Within r2SCAN+D4, with independent particles, trigonal C3 Cl2 Nb4 (space group P-3m1) is found to have a film's extinction coefficient k at 193 nm of 1.85 and a film's refractive index n at 193 nm of 2.40.
Within r2SCAN with the gap of HSE06, with independent particles, rhombohedral Bi2 O4 Sr1 (space group R-3m) is found to have a film's extinction coefficient k at 193 nm of 1.12 and a film's refractive index n at 193 nm of 2.10.
triclinic Ba1 La1 N1 O5 Ti2 (space group P1) was studied in r2SCAN with the gap of HSE06, with independent particles, where its film's extinction coefficient k at 193 nm equals 1.27 and its film's refractive index n at 193 nm equals 2.17.
orthorhombic Ga1 Mg1 N1 O1 (space group Pca21) was studied in r2SCAN with the gap of HSE06, with independent particles, where its film's extinction coefficient k at 193 nm equals 0.33 and its film's refractive index n at 193 nm equals 2.33.